Computed values

| Formula | Space group | Functional | Remark | Formation energy [eV atom⁻¹] | measured |
|---|---|---|---|---|---|
| SrCuAsF | P4/nmm | r²SCAN+rVV10 | - | -1.98 | - |
| TlMgI3 | P2_1/m, No. 11 | r²SCAN+rVV10+SOC | - | -1.19 | - |
| Fe3Ir4Ga | P4/mmm | r2SCAN | - | -0.24 | - |
| Zn2CsBO3Cl2 | R32, No. 155 | PBEsol | - | -1.88 | - |
| Cr2V | I4/mmm, No. 139 | MACE-MPA-0 (machine-learned potential) | - | -0.07 | - |
| Co4NiNb | F-43m, No. 216 | MACE-MPA-0 (machine-learned potential) | - | -0.07 | - |
| La3Si2N3O4 | I-4m2, No. 119 | MACE-MPA-0 (machine-learned potential) | - | -2.33 | - |
| In3Se | R-3m | HSE06 | doubtful: it includes the strain energy of another functional's geometry | -0.22 | - |
| ordered LiGaSe0.5Te1.5 | C2, No. 5 | PET-OMat-S (machine-learned potential) | - | -0.70 | - |
| ordered Hf0.5Ti0.5MoN | Pm, No. 6 | r2SCAN | - | -0.94 | - |
| MnNaSe2 | I-4m2, No. 119 | SCAN+rVV10 | - | -0.82 | - |
| ordered Lu2Se2.5S0.5 | Pm, No. 6 | r2SCAN | - | -2.09 | - |
| Zn4AgInY6 | I4/mmm, No. 139 | PBEsol | - | -0.39 | - |
| Ga2Mg | Fd-3m, No. 227 | PET-OMAD-S (machine-learned potential) | - | -0.08 | Ga2Mg (phase not stated): formation enthalpy = -34.2 kJ/mol, or -0.11815 eV/atom (referred to solid Mg and solid Ga) |
| Y2CF2 | P-3m1 | PBEsol | - | -2.47 | - |
| Zn2Pb3S5 | C2/m, No. 12 | r2SCAN | - | -0.65 | - |